Simulation summary

Compound, Case, Method, Remark, Interaction energy (2.2 Å apart) [eV], Interaction energy (2.4 Å apart) [eV], Interaction energy (2.6 Å apart) [eV]
isolated Zn⁰–Zr⁰ atom pair, "lowest potential curve found, separated-atom asymptote set to zero", scalar-relativistic Hartree-Fock, not checked against measurements, 1.734, 0.778, 0.317